Simulation summary

AM05 predicts that tetragonal CsPb2Br5 has an orientation-averaged shear modulus G of 7.12 GPa, a polycrystalline elastic modulus E of 17.8 GPa, an effective isotropic Poisson ratio of 0.246, a C11 of 27.7 GPa, a C12 of 16.0 GPa and a C13 of 5.3 GPa.
Experimentally, CsBr (Pm-3m) has a refractive index of 1.667 (at 5000 nm). BLYP gives CsCl-type caesium bromide (remark: of the electrons alone, at long wavelengths) a n of 1.66 and a birefringence of 0.000.
In experiments on NiWO4 (P2/c), the static permittivity is 19.7 (298 K, epsilon33 component, 5-500 kHz). r²SCAN+D3, with HSE06's ε∞ predicts that wolframite nickel(II) tungstate has a total (electronic + ionic) dielectric constant of 14.8.
In the lab, NiI2 (R-3m) shows a static permittivity of 8 (in the basal plane, infrared reflectivity). PBE+D3 gives CdCl2-type NiI2 (R-3m) a total (electronic + ionic) dielectric constant of 14.3.